According to r²SCAN, the tetragonal HfS₂ (110) surface [I-42d, no. 122] (7.8 Å thick film) (remark: doubtful: the cells may differ in a second way, such as a distortion that only some of them made, so their differences needn't come from the stated change) has a VBM depth below vacuum of 6.94 eV. At the PET-OMat-S (machine-learned potential) level, rhombohedral InGaS₃ [R3c, no. 161] shows a Voigt–Reuss–Hill shear modulus of 17.80 GPa, a Young's modulus E in the Hill approximation of 49.06 GPa, a c11 of 117.8 GPa, a c12 of 65.59 GPa, a c13 of 35.72 GPa and a c33 of 103.3 GPa. At the PBE+D3(BJ) level, a sheet of BiSbS3 [C2/m] (1 layer) shows a CBM effective mass of 0.16 m_e. At the PBE+D3(BJ) level, a sheet of 1T-PtSe2 [P-3m1] (3 layers) (remark: doubtful) shows a mean density of states in a window of roughly ±0.2 eV centred on EF of 0.168 states/eV per atom. At the PBEsol+D3(BJ) level, the rhombohedral ordered Cd₀.₅Zn₀.₅S (11-20) surface [R3m, no. 160] (4.0 Å thick film) (remark: doubtful: it includes the strain energy of another functional's geometry) shows a surface energy σ of 0.54 J m-2. At the PBE level, tetragonal ordered NaTa₀.₅Nb₀.₅O₃ [P4/mmm, no. 123] shows a theoretical electronic band gap of 1.67 eV. According to Stillinger-Weber (force field), the orthorhombic Cd₃SSe₂ (100) surface [Imm2, no. 44] (8.6 Å thick film) has a surface energy σ of 0.82 J m-2. According to PBE, rhombohedral ordered Ga₀.₅Al₀.₃₇₅In₀.₁₂₅N [R-3m, no. 166] has a CBM effective mass of 0.30 m_e.